Calculations on Co4Mn2PdNiO8 (C2/m, No. 12) with MACE-MPA-0 (machine-learned potential) yield a cell volume per atom of 10.9 Å^3/atom.
Calculations on Al2ZnO4 spinel (-2.4% uniaxial strain along [001]) with DFT-HSE06 yield a theoretical direct gap E_g,dir of 5.734 eV.
Calculations on Mg4S2TeSe (P-4m2) with PET-OMat-S (machine-learned potential) yield a lowest optical-branch frequency at the BZ center (negative for an imaginary mode) of 32.08 1/cm.
Calculations on Ti2CaSr2O7 (I4mm, No. 107) (+1.5% biaxial strain in the (100) plane) with rigid-ion Morse (force field) yield a cell volume per atom of 13.0 Å^3/atom.
Calculations on MnTaB2 (Amm2, No. 38) with vdW-DF-C09 yield a net magnetic moment μ of 0.40 Bohr magnetons per atom.
With PET-OMAD-S (machine-learned potential), we obtain for fluorite-type CuAl2 (remark: without LO-TO splitting) an ω_max(Γ) of 283 1/cm.
With DFT-PBE, we obtain for ZrSi5Ge6 (P3m1, No. 156) an E_f of 0.12 eV atom⁻¹.
Calculations on ordered Sn0.0625Si0.4375Ge0.5 (P-4m2, No. 115) (+1.5% shear strain between [001] and [100]) with GFN1-xTB (tight binding) yield a theoretical energy band gap of 0.25 eV.
Calculations on Cu2Pt (P-3m1, No. 164) (+1.5% biaxial strain in the (0001) plane) with SCAN yield a theoretical energy band gap of 0.00 eV.
With HSE06@PBE, we obtain for Cs3BrI2 (C2/m, No. 12) (+3% biaxial strain in the (010) plane, other dimensions held) a theoretical direct gap E_g,dir of 4.743 eV.
Calculations on Cu2NF (P-4m2, No. 115) with DFT-PBE yield a lattice constant a of 2.941 Å, a cell length c of 5.603 Å, a calculated density of 5.486 g/cc, a mean nearest-neighbor separation of 1.961 Å, a minimum distance from Cu to its nearest neighbors of 1.885 Å and a longest Cu–neighbour distance in the first coordination sphere of 1.885 Å.
Calculations on CoIrRuTa (Pmmm, No. 47) (-1.6% uniaxial strain along [100]) with DFT-r2SCAN yield a longest Ru–neighbour distance in the first coordination sphere of 2.724 Å and a ⟨ε_⊥⟩ of 0.627 %.
Calculations on a sheet of SnSSe with MS2 yield a theoretical energy band gap of 1.38 eV.
Calculations on In2ScYN4 (P1, No. 1) with DFT-PBE yield an E_f of -0.72 eV atom⁻¹.
With r2SCAN+rVV10, we obtain for Ge2Sb2Se5 (P-3m1) a theoretical energy band gap of 0.32 eV.
Calculations on Ag4NaCl5 (C2/m, No. 12) with GFN1-xTB (tight binding) yield a theoretical energy band gap of 2.38 eV.
With PBE+D3(BJ), we obtain for ScB7N8 (Cm, No. 8) (+3% uniaxial strain along [010]) an E(ε) − E(0) of 17.42 meV/atom and an applied uniaxial stress (σ > 0 for tension) of 19.54 GPa.
Calculations on NbMoSe2S2 (P3m1) with PBE+D3(BJ) yield a calculated density of 5.941 g/cc, a mean nearest-neighbor separation of 2.476 Å, a lattice constant a of 3.288 Å, a cell length c of 12.27 Å and an average Nb-site bond length (6 nearest neighbors) of 2.516 Å.
With DFT-PBE, we obtain for ordered ZnS0.5Se0.5 (P-4m2, No. 115) (-1.2% uniaxial strain along [001]) a cell volume per atom of 21.8 Å^3/atom.
Calculations on Ga3AlSc2N6 (Pm, No. 6) with DFT-PBEsol yield an E_f of -0.95 eV atom⁻¹.
With DFT-PBEsol, we obtain for PbBa2O4 (I4/mmm, No. 139) (on the lattice of Ba2HfO4) a lowest optical-branch frequency at the BZ center (negative for an imaginary mode) of 90.66 1/cm and an ε_∞ (isotropic average) of 5.067.
Calculations on Ga2CuAgSe4 (I-4, No. 82) (+2% biaxial strain in the (001) plane) with DFT-PBEsol yield a cell volume per atom of 23.3 Å^3/atom.
With DFT-PBEsol, we obtain for Ge7Si5 (Cm, No. 8) (-3.6% biaxial strain in the (001) plane, other dimensions held) a mean nearest-neighbor separation of 2.330 Å, a minimum distance from Ge to its nearest neighbors of 2.336 Å and a longest Ge–neighbour distance in the first coordination sphere of 2.416 Å.
Calculations on FeLiS2O8 (C2/m, No. 12) with DFT-PBEsol yield an E_f of -1.56 eV atom⁻¹.
With LDA (VWN), we obtain for Fe2MoB4 (Immm, No. 71) an electronic DOS in a window of about ±0.2 eV centered on the Fermi energy of 0.569 states/eV per atom, a spin polarisation near the Fermi level of -57.74 % and a largest single-site spin moment (m_max) of 0.660 μ_B.
With rev-vdW-DF2, we obtain for PI3 (P6_3, No. 173) a cell volume per atom of 38.5 Å^3/atom.
With DFT-r2SCAN, we obtain for AuCu3-type In3Sc (Pm-3m, No. 221) (remark: doubtful) an average electron speed at the Fermi level of 6.063 10⁵ m/s.
Calculations on BiHg3 (Fm-3m, No. 225) with DFT-PBE yield an E_f of 0.11 eV atom⁻¹.
With DFT-PBE, we obtain for CoPt3GeSi3 (Pm, No. 6) (at 16 GPa) a lattice constant a of 5.385 Å, a cell length b of 3.466 Å, a cell length c of 5.870 Å, a calculated density of 12.14 g/cc, a mean nearest-neighbor separation of 2.336 Å and an average Co-site bond length (10 nearest neighbors) of 2.520 Å.
Calculations on BiLiO2 (P4mm, No. 99) with PBE+D3(BJ) yield a lattice constant a of 3.939 Å, a cell length c of 3.552 Å, a calculated density of 7.469 g/cc, a mean nearest-neighbor separation of 2.052 Å, a minimum distance from Li to its nearest neighbors of 1.989 Å and a longest Li–neighbour distance in the first coordination sphere of 1.989 Å.
With PW91, we obtain for Fe2PI (P-6m2, No. 187) (remark: doubtful) a cell volume per atom of 18.3 Å^3/atom.
With DFT-PBE, we obtain for Cd2PCl (P3m1, No. 156) (on the lattice of Cd2AsCl) a lowest optical-branch frequency at the BZ center (negative for an imaginary mode) of 34.13 1/cm.